Within HSE06, MgCd3O4 (Cmmm) (P2/m order) is found to have a length of lattice vector a of 6.518 angstrom, a b-axis lattice constant of 9.213 angstrom, a c-axis lattice parameter of 3.246 angstrom, a volumetric mass density of 7.251 g/cm^3 and a nearest-neighbor distance averaged over all atoms of 2.249 angstrom. Within r2SCAN, V2Pt3Zn (P4/mmm) is found to have a length of lattice vector a of 2.730 angstrom, a c-axis lattice parameter of 11.36 angstrom, a volumetric mass density of 14.76 g/cm^3 and a nearest-neighbor distance averaged over all atoms of 2.685 angstrom.